First-principles data

1. neutral Sr atom interacting with a neutral Cd atom in vacuum, positive sign corresponds to δ+ on Cd, lowest electronic state obtained: scalar-relativistic r²SCAN dipole moment (0.3 Å apart) 1.31 D, dipole moment (0.35 Å apart) -3.12 D, dipole moment (0.4 Å apart) 1.70 D, dipole moment (0.45 Å apart) -3.01 D, dipole moment (0.5 Å apart) -1.62 D, dipole moment (0.6 Å apart) -3.88 D
2. gaseous SeEt2, name: diethylselenium: ωB97M-V without VV10//ωB97X-D3(BJ) dipole moment 1.55 D
3. gaseous Fe(tfac)2, tfac: trifluoroacetylacetonato: PBE0-D3(BJ) dipole moment 4.12 D, HOMO energy -6.36 eV, theoretical HOMO-LUMO gap 4.17 eV, zero-point energy 473.1 kJ/mol, standard entropy at 298 K 661 J/(mol K), harmonic wavenumber of the strongest infrared band 1654 cm-1
4. gaseous MoO(SiH2ClO)Br2Cl: ωB97X-D3(BJ) dipole moment 2.91 D
5. neutral Si atom interacting with a neutral Zn atom in vacuum, positive sign corresponds to δ+ on Zn, lowest electronic state obtained: scalar-relativistic r²SCAN dipole moment (0.2 Å apart) 0.52 D, dipole moment (0.25 Å apart) -5.45 D, dipole moment (0.3 Å apart) -4.01 D, dipole moment (0.35 Å apart) -0.26 D, dipole moment (0.4 Å apart) 0.90 D, dipole moment (0.45 Å apart) 1.23 D
6. gaseous Al(EtCp)Cl2: PBE0-D3(BJ) dipole moment 4.23 D, HOMO energy -7.23 eV, theoretical HOMO-LUMO gap 6.43 eV, zero-point energy 378.9 kJ/mol, standard entropy at 298 K 441 J/(mol K)
7. gaseous GaMe(NMe2)2, name: bis(dimethylamido)(methyl)gallium: ωB97M-V without VV10//ωB97X-D3(BJ) dipole moment 0.22 D
8. gaseous Bi(SiH3)3, name: tris(silyl)bismuth: ωB97M-V without VV10//ωB97X-D3(BJ) dipole moment 0.84 D
9. gaseous Si(NH2)(OSiH3)3: ωB97X-D3(BJ) dipole moment 1.16 D
10. gaseous [BH2(OEt)]2: PBE0-D3(BJ) dipole moment 0.03 D, HOMO energy -7.42 eV, theoretical HOMO-LUMO gap 7.32 eV, zero-point energy 499.0 kJ/mol, standard entropy at 298 K 401 J/(mol K), harmonic wavenumber of the strongest infrared band 2571 cm-1
11. gaseous MgCp, name: (cyclopentadienyl)magnesium: ωB97M-V without VV10//ωB97X-D3(BJ) dipole moment 0.71 D
12. neutral K atom interacting with a neutral Se atom in vacuum, positive sign corresponds to δ+ on Se, lowest electronic state obtained: scalar-relativistic r²SCAN dipole moment (1.8 Å apart) -5.12 D, dipole moment (2 Å apart) -6.48 D, dipole moment (2.2 Å apart) -7.37 D, dipole moment (2.4 Å apart) -8.24 D
13. gaseous WO(NEtMe)4: PBE0-D3(BJ) dipole moment 2.61 D, HOMO energy -5.91 eV, theoretical HOMO-LUMO gap 4.53 eV, zero-point energy 1172.0 kJ/mol, standard entropy at 298 K 694 J/(mol K), harmonic wavenumber of the strongest infrared band 2975 cm-1
14. gaseous GeH2(PH3), name: dihydrido(phosphine)germanium: ωB97M-V without VV10//ωB97X-D3(BJ) dipole moment 3.43 D
15. gaseous Be2Cl4, the dimer of BeCl2, from the crystal with space group Ibam, 2 formula units per primitive cell: rev-vdW-DF2 dipole moment 0.00 D, lowest harmonic wavenumber 34 cm-1
16. gaseous MoCl4(NH2), name: amidotetrachloromolybdenum: ωB97M-V without VV10//ωB97X-D3(BJ) dipole moment 2.51 D
17. neutral Nb atom interacting with a neutral Hg atom in vacuum, positive sign corresponds to δ+ on Hg, lowest electronic state obtained: scalar-relativistic r²SCAN dipole moment (1.4 Å apart) -2.06 D, dipole moment (1.5 Å apart) -2.08 D, dipole moment (1.6 Å apart) -1.85 D, dipole moment (1.8 Å apart) -1.25 D, dipole moment (2 Å apart) -0.69 D, dipole moment (2.2 Å apart) -0.18 D
18. gaseous triplet NiO(PF3)3: ωB97X-V (remark: a species has a lower, rearranged form; a species is a high-lying triplet, not what would really form) dipole moment 2.62 D
19. neutral Mn atom interacting with a neutral Y atom in vacuum, positive sign corresponds to δ+ on Y, lowest electronic state obtained: scalar-relativistic r²SCAN dipole moment (0.25 Å apart) 4.40 D, dipole moment (0.3 Å apart) 2.82 D, dipole moment (0.35 Å apart) 2.85 D, dipole moment (0.4 Å apart) 2.47 D, dipole moment (0.45 Å apart) 1.55 D, dipole moment (0.5 Å apart) -1.07 D
20. gaseous Ru(PhEt), name: (ethylbenzene)ruthenium: ωB97M-V without VV10//ωB97X-D3(BJ) dipole moment 0.56 D
21. gaseous Mo(C2H4)(CO)5, name: pentacarbonyl(ethylene)molybdenum: ωB97M-V without VV10//ωB97X-D3(BJ) dipole moment 2.43 D
22. gaseous RhC22H38N4, the monomer of Rh2(C11H19N2)4 (C11H19N2 has SMILES CC(C)(C)c1cc(C(C)(C)C)[n-]n1), from the crystal with space group C2/c, 2 formula units per primitive cell: rev-vdW-DF2 dipole moment 0.03 D, lowest harmonic wavenumber 4 cm-1
23. gaseous CH2NHMe, name: methylaminomethyl radical: ωB97M-V without VV10//ωB97X-D3(BJ) dipole moment 1.28 D
24. gaseous InH(OH), name: hydrido(hydroxo)indium: ωB97M-V without VV10//ωB97X-D3(BJ) dipole moment 2.11 D
25. neutral Cr atom interacting with a neutral Os atom in vacuum, positive sign corresponds to δ+ on Os, lowest electronic state obtained: scalar-relativistic r²SCAN dipole moment (0.7 Å apart) -1.91 D, dipole moment (0.8 Å apart) -1.59 D, dipole moment (0.9 Å apart) -1.56 D, dipole moment (1 Å apart) -1.60 D, dipole moment (1.1 Å apart) -1.78 D, dipole moment (1.2 Å apart) -0.10 D
26. gaseous SbH2(SMe), name: dihydrido(methanethiolato)antimony: ωB97M-V without VV10//ωB97X-D3(BJ) dipole moment 1.31 D
27. gaseous V(OiPr)3, name: triisopropoxovanadium: ωB97M-V without VV10//ωB97X-D3(BJ) dipole moment 2.16 D
28. gaseous Ga(GeH3)Cl2, name: dichloro(germyl)gallium: ωB97M-V without VV10//ωB97X-D3(BJ) dipole moment 2.78 D
29. gaseous YCl: PBE0-D3(BJ) dipole moment 2.82 D, HOMO energy -4.81 eV, theoretical HOMO-LUMO gap 2.87 eV, zero-point energy 2.2 kJ/mol, standard entropy at 298 K 244 J/(mol K), harmonic wavenumber of the strongest infrared band 372 cm-1
30. gaseous NiCl2(py), name: dichloro(pyridine)nickel: ωB97M-V without VV10//ωB97X-D3(BJ) dipole moment 7.64 D
31. neutral Si atom interacting with a neutral Ge atom in vacuum, positive sign corresponds to δ+ on Ge, lowest electronic state obtained: scalar-relativistic r²SCAN dipole moment (1.8 Å apart) 0.03 D, dipole moment (2 Å apart) 0.07 D
32. gaseous Ir(SiH2Cl)CpCl(CO): ωB97X-D3(BJ) dipole moment 5.70 D